Computed values

| compound | symmetry | system | theory | remark | result |
|---|---|---|---|---|---|
| the gas-phase dissociation CoI(CO)2⁺ → Co(CO)2 + I⁺ | - | - | ωB97M-V//ωB97X-D3(BJ) | not checked against measurements; the double hybrid and the other functionals disagree; includes a large, rough spin-orbit shift; a ground state's spin is unsure | ΔE of dissociation at 0 K 4.66 eV |
| gaseous GeMeI3 | - | name: triiodo(methyl)germane | ωB97M-V//ωB97X-D3(BJ) | - | energy of the rearranged cation relative to the cation at the neutral geometry -0.59 eV; anion relaxation energy (E_relaxed − E_neutral geometry) -1.08 eV |
| α-quartz SiO2 | P3221 | interstitial Pt, in its lowest form at each charge | DD-r²SCAN | not checked against measurements | relaxation volume in charge state 0 24.7 Å^3; biaxial strain coefficient of the formation energy, (001) plane, tensile strain positive, charge state q = 0 -100 meV/%; rate of change of the formation energy with uniaxial-stress tensile strain along [100], q = 0, lowest value over orientations -76 meV/%; rate of change of the formation energy with uniaxial-stress tensile strain along [100], q = 0, highest value over orientations -20 meV/% |
| a-HfO2 (6.7 OH/nm²) | - | reaction HfCl4 → HfCl3* + Cl* at a full inhibitor layer of butylphosphonic acid (bound by BuPO3H2 + OH* → PC4H10O3* + H2O; 3.3 per nm²), simulation cell cross-section 1.19 nm² | r²SCAN+rVV10 | not checked against measurements; one patch of a glass that a learned potential made | energy change of reaction from isolated reactants to adsorbed products -1.30 eV |
| amorphous ternary oxide containing indium and zinc in a mole ratio of 5 to 1 | - | Zn atom (bonded to 3 O; to 4 O without the defect; 1.71 Å from the defect) at an O vacancy (charge 0; the missing O was bonded to 1 In and 2 Zn; nearest metals In at 1.7 Å, Zn at 1.7 Å, Zn at 2.6 Å, In at 3.5 Å and In at 3.6 Å) | DFT (r2SCAN) | such values missed their lab check; a learned potential made the glass | ⁶⁷Zn NQCC (C_Q) 17.7 MHz; asymmetry ηQ of the quadrupole coupling tensor 0.49 |
| the gas-phase dissociative ionization e⁻ + Rh(SiH3)(CO) → Rh(CO)⁺ + SiH3 + 2 e⁻ | - | - | r²SCAN-D4//ωB97X-D3(BJ) | not checked against measurements | thermochemical threshold at 0 K 10.92 eV |
| pristine W(110) | - | C atom (in C8H8O2Ru; bonded to O and Ru, and to 3 W of the surface; one of 2 alike) of reacted tricarbonyl(1,3-cyclohexadiene)ruthenium (split into C8H8O2Ru (on W) and CO (on W)), areal coverage of 0.88 per square nanometer | PBEsol ΔSCF on r²SCAN+rVV10 geometries | not checked against measurements; other products may be lower | core-level C 1s binding-energy shift (relative to C bonded to O and Ru in gaseous Ru(chd)(CO)3, after adding the adsorbate-free surface's work function) -3.30 eV |
| (31-42) twin boundary in WC-type MoP | - | - | DFT (r2SCAN) | not checked against measurements | W_sep 2.82 J/m^2 |
| freestanding anatase (I41/amd) TiO2 (001) slab with 6 cation layers | - | 2×2 cell, with 1 × (O replaced by 2 F) on each face per 57 Å² cell | one-shot HSE06 on r²SCAN+rVV10 orbitals and geometries | not checked against measurements | surface energy γ (mean of both faces, relative to the crystal and free HF and H2O at 0 K) 0.48 J/m^2; total-energy change per oxygen atom of the bare film replaced by 2 F, with uptake of HF and release of H2O (exothermic if negative) -2.163 eV; ionisation energy change ΔIE from the bare film (bulk band-edge reference, two-face average) 0.77 eV |
| the reaction SiF3I* → SiF2I* + F* on Si-terminated Mo3Si(110) | - | - | r²SCAN+rVV10//rev-vdW-DF2 | the same calculation in rev-vdW-DF2 missed its lab check; DFT didn't follow the whole path | activation energy from the adsorbed reactant 0.86 eV; transition-state level on the energy profile, with the gas-phase reactant as zero 0.33 eV |
| regular O atom near the amorphous Al2O3/bixbyite In2O3(001) interface | - | 5.1 Å into the amorphous Al2O3 from interface 2, total charge +1, reaction: O-H → H on another O, sought towards the channel's middle | hybrid DFT (HSE06) | one path at one site in one model; not checked against measurements | backward barrier 0.37 eV |
| gaseous TaMeCl3 | - | name: trichloro(methyl)tantalum | CCSD(T)//ωB97X-D3(BJ) | not checked against measurements; a ground state's spin is unsure | AEA 1.40 eV; vertical detachment energy (VDE) of the anion 1.78 eV |
| orthorhombic titanium monosilicide | Pnma, #62 | antisite Si on the Ti sublattice (SiTi) | r²SCAN + dilute-defect thermodynamics with r²SCAN vibrations | not checked against measurements; uses lower magnetic states in which it wasn't relaxed | log10 of the equilibrium defect site fraction (per lattice site) at 400 °C, on-stoichiometry -25.2; log₁₀ of the thermal-equilibrium defect concentration per lattice site at 400 °C for an 0.2 at.% Si excess -2.7; log₁₀ of the thermal-equilibrium defect concentration per lattice site at 400 °C for an 0.2 at.% Ti excess -46.1 |
| bare Ru(0001) | - | reaction HfI4 → HfI3* + I* at a full inhibitor layer of trimethoxy(propyl)silane (bound by Si(nPr)(OMe)3 → SiC6H15O3* + ½ H2; 1.9 per nm²), less one molecule per cell,, 1.57 nm² cell, gas at 10 Pa | transition-state theory on r²SCAN+rVV10 | not checked against measurements; an unconfirmed saddle; with estimated vibrations | Arrhenius parameter Ea for the rate constant from the adsorbed state at 250 °C 0.16 eV; log10(ν / s⁻¹) of the reaction out of the adsorbed state at 250 °C 13.1; log k (base 10, k in s⁻¹) for the surface reaction from the adsorbed state at 250 °C 11.6; log kb (base 10, backward reaction, s⁻¹) at 250 °C 12.3; log10 of the one-way (forward) rate per site in s⁻¹ at 250 °C, with no reverse reaction 3.9 |
| the gas-phase dissociative ionization e⁻ + Htfac → CF3C(OH)CHC(O)CH2⁺ (rearranged) + H + 2 e⁻ | - | parent molecule: trifluoroacetylacetone (enol) | r²SCAN-D4//ωB97X-D3(BJ) | - | thermochemical threshold at 0 K 12.17 eV |
| monoclinic ZrO2 | P21/c | N on O's site next to a vacancy of O, charge 0, spin 1/2, on the O site with 4 Zr at a mean 2.21 Å and the O site with 3 Zr at a mean 2.09 Å, about C1 symmetry, nucleus: Zr with 6 O at 2.04 to 2.27 Å, with the most spin | DD-PBE0 on HSE06 geometries | hardly checked against measurements for such a metal; much of the isotropic part may be the PAW potential's error; the isotropic part is numerically unsure by about 3 MHz; the orbital term is left out, and may be large; the isotropic part lacks core polarization | isotropic ⁹¹Zr HFCC -80.8 MHz |
| SiO2 on Si0.5Ge0.5(001) pseudomorphic to Si | - | Si dangling bond (backed by two Si and one Ge, a centre of the Pb family) near the interface, 0.9 Å into the Si0.5Ge0.5 from interface 1, total charge 0, reaction: Si• + H2 → Si-H + H | HISS | one path at one site in one model; the released atom ends up bonded, not free; the reactants have a lower arrangement; the same calculation in HSE06 missed its lab check | forward barrier height 1.07 eV |
| the gas-phase reaction SnF(OH)3 → SnF(OH)2 + OH | - | - | PBE0-D3(BJ) | not checked against measurements | bond dissociation enthalpy at 298 K 349.0 kJ mol⁻¹; reaction entropy at a temperature of 298 K and a pressure of 1 bar 145 J/(mol K) |
| reaction TiF3Cl(g) + e⁻ → TiF2Cl⁻(g) + F(g) | - | - | CCSD(T)//ωB97X-D3(BJ) | not checked against measurements; a large triples correction; a ground state's spin is unsure | thermochemical threshold at 0 K 4.33 eV |
| H/Si(110) (H-capped everywhere but the reacting site) | - | band of the bend of SiH bonded to Ge and two Si (2 modes per cell) at the reacting site after the step Si2H6(g) → Si2H5* + H* (at two bonded surface atoms (bare Ge and bare Ge)), supercell cross-section 1.3 nm² | DFT-PBEsol | not checked against measurements; the product may have lower forms; rough, from few k-points | IIR per cell (in-plane, x + y) 540 km/mol |
| Ir(CH2CHCH2)3 on Al/Ir-terminated IrAl(110) with 2.8 preadsorbed CH2CHCH2 per nm² | - | cell cross-section 1.79 nm^2 | rev-vdW-DF2 | this method missed its lab check on clean surfaces | energy of adsorption (negative = exothermic) -0.63 eV |
| Mg_W substitutional defect in amorphous W2C | - | mean value over the sites sampled | DFT (r2SCAN) | a learned potential made the glass | QTAIM charge of Mg 1.63 e; volume enclosed by the zero-flux surfaces around Mg 4.9 Å^3; magnetic moment of Mg 0.0 Bohr magnetons; dNN of Mg 2.24 angstrom |
| SiO2 glass with six Si atoms per OH group (represented by Si36O75H6) | - | one Ar atom, energetically preferred site in one glass model, centered 3.01 Å from the nearest atom of the unperturbed network, closest approach Ar–O at 3.11 Å | PBE0-D3(BJ) on r²SCAN+rVV10 geometries | not checked against measurements; the glass is a bond-switching model | binding energy of the dissolved species in the host (free gas as zero, negative if bound) -0.18 eV |
| S on the Al site at the Σ3 (112)[1-10] symmetric tilt grain boundary of CsCl-type NiAl | - | solute concentration per unit boundary area: 4.98 nm⁻² | PBEsol + Landauer transport | the same calculation in r2SCAN missed its lab check on pure metals' clean boundaries; the solute changed the boundary's structure; may not be converged | ΔRA relative to the clean boundary 0.698 fΩ m²; AR 0.979 fΩ m²; mean electron reflectivity 50.7 %; ballistic Landauer conductance per unit area 0.5179 ×10¹⁵ S/m² |